DFT results

As2 Mn2 Sr1 (P-3m1)
functional: r²SCANh
volume: 23.6 Å³/atom

Tl2Cu2SnS4 (Ibam)
functional: DFT (LDA)
energy of formation: -0.31 eV/atom